Computed values

| Compound | Space group | Case | experiment | Method | Remark | Result |
|---|---|---|---|---|---|---|
| InB3As4 | Cm | - | - | MACE-MPA-0 (machine-learned potential) | - | frequency of the lowest Γ-point optical mode (negative values denote imaginary frequencies) 55.64 cm-1 |
| MnP-type VS | - | sheared by +0.75% between the [001] and [100] axes | - | PBEsol | - | frequency of the lowest Γ-point optical mode (negative values denote imaginary frequencies) 131.3 cm-1 |
| Cd3Zn4Se7 | R3m | biaxial ε∥ = +1%, (0001) plane | - | PBEsol | - | frequency of the lowest Γ-point optical mode (negative values denote imaginary frequencies) 21.70 cm-1 |
| ZrRhNiCu | Pmmm | +4.5% [001] uniaxial strain, lateral dimensions fixed | - | PET-OMAD-S (machine-learned potential) | - | frequency of the lowest Γ-point optical mode (negative values denote imaginary frequencies) 130.7 cm-1 |
| TiFe4Pd | F-43m | on the lattice of ZrFe4Pd | - | r²SCAN | doubtful | frequency of the lowest Γ-point optical mode (negative values denote imaginary frequencies) 111.9 cm-1 |
| LuRhAu2 | P4/mmm | on the lattice of ScRhAu2 | - | PBEsol | - | frequency of the lowest Γ-point optical mode (negative values denote imaginary frequencies) 113.4 cm-1 |
| HfRhAu2 | P4/mmm | - | - | r²SCAN | - | frequency of the lowest Γ-point optical mode (negative values denote imaginary frequencies) 72.86 cm-1 |
| Fr2K3I2Br3 | C2/m | - | - | r²SCAN | - | frequency of the lowest Γ-point optical mode (negative values denote imaginary frequencies) 23.13 cm-1; orientationally averaged electronic relative permittivity εr,∞ 2.569; polarization-averaged long-wavelength refractive index 1.603 |
| AgCuCdSiTe4 | I-4 | biaxial ε∥ = +2%, (110) plane | - | HSE06 | - | frequency of the lowest Γ-point optical mode (negative values denote imaginary frequencies) 38.54 cm-1 |
| LaZr2Ir2 | I4/mmm | - | - | PET-MAD-S 1.6 (machine-learned potential) | - | frequency of the lowest Γ-point optical mode (negative values denote imaginary frequencies) 58.55 cm-1 |
| Ge5Sn3 | R3m | - | - | SevenNet-l3i5 (machine-learned potential) | - | frequency of the lowest Γ-point optical mode (negative values denote imaginary frequencies) 34.40 cm-1 |
| La4Lu2O9 | P-3m1 | - | - | MACE-MPA-0 (machine-learned potential) | - | frequency of the lowest Γ-point optical mode (negative values denote imaginary frequencies) 40.70 cm-1 |
| Zn2ScIn3O8 | R-3m | - | - | PBEsol | - | frequency of the lowest Γ-point optical mode (negative values denote imaginary frequencies) 74.39 cm-1; orientationally averaged electronic relative permittivity εr,∞ 4.653; polarization-averaged long-wavelength refractive index 2.157 |
| MoP | P6_3/mmc | - | - | HISS | - | frequency of the lowest Γ-point optical mode (negative values denote imaginary frequencies) 126.0 cm-1 |
| ScZrTi2Sb2 | I4mm | - | - | HSE06 | - | frequency of the lowest Γ-point optical mode (negative values denote imaginary frequencies) 100.7 cm-1 |
| monoclinic AlNbO4 | C2/m | - | - | r²SCAN | - | frequency of the lowest Γ-point optical mode (negative values denote imaginary frequencies) 124.9 cm-1; orientationally averaged electronic relative permittivity εr,∞ 3.899; polarization-averaged long-wavelength refractive index 1.974 |
| ZrO2 | Pbca | - | ZrO2 (phase not stated): refractive index = 2.1 (at 633 nm); ZrO2 (tetragonal, P42/nmc): electronic permittivity = 4.9 (average over directions) | r²SCAN | - | frequency of the lowest Γ-point optical mode (negative values denote imaginary frequencies) 98.83 cm-1; orientationally averaged electronic relative permittivity εr,∞ 4.430; polarization-averaged long-wavelength refractive index 2.105 |
| hexagonal InGaO3 | P6_3/mmc | biaxial ε∥ = +1.6%, (11-20) plane | - | PBEsol | - | frequency of the lowest Γ-point optical mode (negative values denote imaginary frequencies) 80.21 cm-1; average lattice thermal conductivity at 300 K 18.18 W/m·K; phonon thermal conductivity κph in the plane normal to c at 300 K 19.49 W/m·K; c-axis κ_lat at 300 K 15.54 W/m·K; lattice thermal conductivity (κxx + κyy + κzz)/3 at 300 K with one isotope per element 18.25 W/m·K |
| Zr4Si2CN | P-3m1 | biaxial ε∥ = -0.75%, (0001) plane | - | HSE06 | - | frequency of the lowest Γ-point optical mode (negative values denote imaginary frequencies) 88.39 cm-1 |
| Cd5S2Se3 | R3m | - | - | r²SCAN | - | frequency of the lowest Γ-point optical mode (negative values denote imaginary frequencies) 24.89 cm-1; average lattice thermal conductivity at 300 K 6.416 W/m·K; phonon thermal conductivity κph in the plane normal to c at 300 K 6.685 W/m·K; lattice thermal conductivity (κxx + κyy + κzz)/3 at 300 K with one isotope per element 6.563 W/m·K |
| Li2PbGeS4 | I-42m | +1.2% uniaxial strain along [001] | - | r²SCAN | - | frequency of the lowest Γ-point optical mode (negative values denote imaginary frequencies) 10.20 cm-1; orientationally averaged electronic relative permittivity εr,∞ 6.673; polarization-averaged long-wavelength refractive index 2.583; birefringence (ne − no) -0.008 |
| monoclinic wolframite-type CuWO4 | P2/c | +3% biaxial strain in the (010) plane | - | PBEsol | not the ground state | frequency of the lowest Γ-point optical mode (negative values denote imaginary frequencies) 81.65 cm-1 |
| Ga4B2As3Sb3 | P3m1 | biaxial ε∥ = +0.5%, (0001) plane | - | PBEsol | - | frequency of the lowest Γ-point optical mode (negative values denote imaginary frequencies) 31.19 cm-1 |
| K2Tl3InCl6 | C2 | - | - | PBEsol | - | frequency of the lowest Γ-point optical mode (negative values denote imaginary frequencies) 16.34 cm-1; orientationally averaged electronic relative permittivity εr,∞ 3.935; polarization-averaged long-wavelength refractive index 1.984 |